Simulation summary

[HSE06-D3(BJ) on r²SCAN+rVV10 geometries] parallel bilayer of GaSe-type AlS on PtS2 midway between AbC AbbA and AbC BccB stacking, sites lettered from the bottom, anions in capitals, strained to a common lattice (remark: not checked against measurements; sensitive to the layer spacing, which this method didn't relax): energy relative to AbC AbbA stacking = 26.04 meV per unit cell
[harmonic transition-state theory on RPBE//rev-vdW-DF2] reaction MoHCp(CO)3* → MoH(CO)3* + (Cp)* on Mo(110) precovered with 1.7 (Cp) per nm², 1.75 nm² cell (remark: only an estimate, as no saddle converged; may be too fast, as any rise to the separated fragments isn't counted): log10 of the reactive sticking probability at 300 °C, assuming no blocking by the layer = -13.1
[ωB97M-V/SMD//B3LYP-D4] the transition state in the aqueous oxidation of the Ge-H bond of GeH3-H by H2O2 with NH3, 3 further explicit waters, etchant at 1 mol/L, its parts already together, one-step oxidation; at this point: Ge-O forms, H-O forms, Ge-H breaks, O-O breaks and H transfer (remark: probably too high, as this functional overestimates saddles with a long O-O bond): Ge–H(leaving group) Wiberg bond index = 0.59, IAO-derived charge of the germanium center = 0.43 e, leaving H atom charge (IAO) = 0.07 e, Ge-O Wiberg bond order (forming bond) = 0.19
[r²SCAN ΔSCF on r²SCAN+rVV10 geometries] amorphous HfO2 with 6.7 OH per nm², F atom (bonded to C) of intact adsorbed CF2, coverage 0.84 per nm² (remark: not checked against measurements; one small patch, and a learned potential made the glass; partly dissociated, with a bond stretched by over 18%; at best metastable, as a reacted form is lower; a bond of the surface opens): F 1s core-electron binding energy shift (ΔCEBE) relative to F bound to C in an isolated CF2 molecule = -4.79 eV, F 1s BE shift, initial-state part (reference: F bonded to C in gas-phase CF2) = -2.76 eV, final-state effect on the F 1s core-electron binding energy shift from F bonded to C in gaseous CF2 = -2.03 eV
[r²SCAN-D4//ωB97X-D3(BJ)] insertion reaction GeH4 + SiHCl → GeH3SiH2Cl in the gas phase (remark: the same calculation in ωB97M-V missed its lab check on activation energies; a lower saddle may exist): ΔH‡(298 K) relative to separated reactants on the singlet surface = -17.4 kJ mol⁻¹
[r2SCAN] amorphous In-Ga-Zn oxide (In:Ga:Zn = 2:1:3), O atom (bonded to 2 Ga and 1 Zn; 3.76 Å from the defect) at an O vacancy holding two H (charge 0; as two H on metals; the missing O was bonded to 3 In and 1 Zn; nearest metals In at 2.0 Å, In at 2.1 Å, Zn at 2.5 Å, In at 2.6 Å and Zn at 3.2 Å) (remark: not checked against measurements; a learned potential made the glass; with the core hole its sign may differ): initial-state O 1s core-level shift (CLS) from the mean O binding energy in the defect-free film = -0.23 eV, initial-state ΔBE(O 1s) vs. the same atom without the defect = 0.04 eV
[rev-vdW-DF2] IrO(cod)* → Ir(cod)* + O* over the Ir(100) slab, cod: 1,5-cyclooctadiene: transition-state Ir–O bond length for the bond being broken = 2.63 angstrom, ν_imag of the transition state (magnitude, slab frozen) = 172 cm⁻¹, q_Bader(ads) at the TS = -0.38 e, ZPE correction to Ea,fwd = -0.04 eV
[LAK on r²SCAN geometries] amorphous In-Ga-Zn-O (In:Ga:Zn = 1:3:6), Ga atom (bonded to 4 O; 3.47 Å from the defect) at interstitial H (charge -1; as a hydroxyl; nearest metals Zn at 2.2 Å, Zn at 2.4 Å, Ga at 2.4 Å, Zn at 2.7 Å and Zn at 2.8 Å) (remark: such values missed their lab check; a learned potential made the glass; metals trap two of the electrons, and in HSE06 such forms are almost never as stable as charge +1; includes a lasting rearrangement of the glass): ⁷¹Ga quadrupole coupling C_Q (eQV_zz/h) = 16.1 MHz
[PBE0-D3(BJ)//ωB97X-D3(BJ)] gas-phase ligand exchange Ru(MeCp)2 + Al(CH3)3 → Ru(MeCp)(CH3) + Al(MeCp)(CH3)2 (remark: not checked against measurements; one step's saddle wasn't found in DFT): enthalpy change at 298 K from the separated reactants to the singlet activated complex of step 1 of 2 = 131.8 kJ mol⁻¹
[rev-vdW-DF2] gaseous Cd2(C7H14NS2)4 in the saturated vapor over solid Cd2(C7H14NS2)4 (C7H14NS2 has SMILES CC(C)N(C(=S)[S-])C(C)C), molecular crystal, space group P21/c, 2 formula units per primitive cell (remark: this method missed its lab check on differences between like compounds; melting and decomposition are ignored; this method overstates metal-organics' vapor pressures, on average over tenfold; this functional's sublimation energies depend on the pseudopotentials): yi at T_sat(1 Torr) = 2.2e-06
[r2SCAN] a-InZnO (In:Zn = 1:1), O atom (bonded to 1 In and 3 Zn at 1.89 to 2.14 Å), defect-free, quenched sample 7 (remark: such values missed their lab check; a learned potential made the glass): ¹⁷O QCC (C_Q) = -2.38 MHz, asymmetry parameter η of the electric field gradient tensor = 0.27
[harmonic transition-state theory on optB88-vdW//rev-vdW-DF2] reaction SiH4* + F* → SiH3* + HF* on Si-terminated PtSi(011) (axes b < a < c) precovered with 5.1 F per nm², 1.58 nm² cell (remark: the same calculation in rev-vdW-DF2 missed its lab check on clean surfaces' barriers; the barrier may be too high, as the path starts above the reactants' lowest state): log10 of the reverse rate constant in s⁻¹ at 300 °C, per site at unit coverages = 0.0
[ωB97M-V//ωB97X-D3(BJ)] gas-phase dissociative electron attachment e⁻ + SiF3(iPr-amd) → SiF2(iPr-amd)⁻ (rearranged) + F, iPr-amd: N,N'-diisopropylacetamidinato (remark: not checked against measurements): 0 K thermochemical limit for the reaction = 5.07 eV
[PBEsol ΔSCF on r²SCAN+rVV10 geometries] clean AlN(10-10), F atom (in C4F3; bonded to C; F-C 1.30 Å) of reacted hexafluorobutadiene (split into 3 × F (on Al) and C4F3 (on Al and N)), coverage 1.08 per nm² (remark: not checked against measurements; other products may be lower): F 1s BE shift from gas-phase C4F6 F bonded to C with a 1.31 Å F–C bond = -2.78 eV
[TASK on r²SCAN geometries] heavily silicon-doped GaSb (F-43m, 1.1×10²¹ dopant atoms/cm³ on 6.25% of the gallium sites), periodic array of neutral dopants, at the undoped r2SCAN+rVV10 lattice, no spin-orbit coupling (remark: the same calculation in HSE06 missed its lab check; the sampled k-points may miss some valleys): EF − EV = 1.511 eV, energy upshift ΔE of the fundamental absorption edge = 0.696 eV, electron optical mass = 0.205 m_e, bare plasma energy = 2.72 eV
[r2SCAN] AlTiN2 (I4_1/amd), Ti-site Sb (SbTi), an ordered alloy (remark: not checked against measurements): solution energy of Sb relative to bulk Sb and bulk Ti = 8.45 eV
[PBEsol ΔSCF on r²SCAN+rVV10 geometries] adsorbate-free Pd(111), F atom (bonded to 2 Pd of the surface) of reacted ClF3 (split into Cl (on Pd) and 3 × F (on Pd)), coverage 0.95 per nm² (remark: not checked against measurements; other products may be lower): ΔEB(F 1s) + Φ(adsorbate-free surface), relative to the average over 3 F bonded to Cl in gaseous ClF3 = -5.74 eV
[LAK on r²SCAN geometries] amorphous In-Ga-Zn-O (In:Ga:Zn = 2:1:2), O atom (bonded to 3 In and 1 Ga; 3.29 Å from the defect) at an O vacancy (charge 0; the missing O was bonded to 2 In and 1 Ga; nearest metals In at 1.5 Å, In at 2.0 Å, Ga at 2.1 Å, Ga at 3.2 Å and Zn at 3.4 Å) (remark: such values missed their lab check; a learned potential made the glass): ¹⁷O QCC (C_Q) = 3.00 MHz
[RPBE on rescaled r²SCAN geometries] titanium monosilicide (Pnma), substrate-free layer, 2.93 nm thick, parallel to the (100) plane, 36 atomic layers, both faces Ti-terminated and cut 0.86 Å above the next Si layer, 300 K, current along [010] (remark: not checked against measurements): ballistic electrical conductance per unit transverse length = 7.82 G₀/nm, ballistic electrical conductance divided by cross-section area = 0.205 ×10¹⁵ S/m², (G_bal/A)/(G_bal/A)_bulk = 0.811, conductivity relative to bulk at the same constant relaxation time = 0.543
[ωB97X-D3(BJ)] homogeneous gas-phase protolytic reaction between RuClF(CO)3 and HF producing RuF2(CO)3 and HCl: length of the new hydrogen–chlorine bond in the second reaction product = 1.28 angstrom, H–Cl Mayer bond order in the second product (new bond) = 0.99
[PBEsol (partly with r²SCAN force constants) + T-matrix and Boltzmann transport] beta-silicon nitride, Si-site Cd (CdSi), charge -2, no free-carrier scattering, 1e20 defects/cm³ (remark: the same calculation in r2SCAN missed its lab check on dopants that give free carriers; the defect's scattering is probably a little low; this method makes the pure crystal's conductivity far too high): lattice thermal conductivity perpendicular to the c axis at 300 K = 35.5 W/(m K), lattice thermal conductivity along the c axis at 300 K = 65.2 W/(m K)
[HSE06 on r²SCAN+rVV10 geometries] polar orthorhombic (Pca21) HfO2 with Mg on 6.25% of the cation sites and compensating vacancies on 3.12% of the O sites, clamped to the polar phase's (111) plane at 0% biaxial strain, in its own lowest orientation, one quasi-random Hf30Mg2O62 cell (remark: not checked against measurements): HOMO offset relative to the polar Pca2_1 film, with levels aligned at the anions = 0.00 eV, conduction-band offset relative to the polar Pca21 film (anion-aligned) = 0.00 eV
[rev-vdW-DF2] *CH3N(CH3)CH2CH2N → *CH3N(CH2)CH2CH2N + *H on the Co/Si-terminated CoSi2(110) facet (remark: this method missed its lab check): activation barrier relative to the adsorbed reactant = 1.01 eV
[r²SCAN+rVV10] adsorbate-free Cu(111), C atom (bonded to 3 H and N; one of 4 alike) of intact adsorbed Zr(NEtMe)4, coverage 0.67 per nm²: shortest C–H bond length = 1.09 angstrom, largest bond length d(C–H) = 1.10 angstrom, bond distance R(C–N) = 1.46 angstrom, height z (z = 0 at the top heavy atom of the adsorbate-free surface) = 2.8 angstrom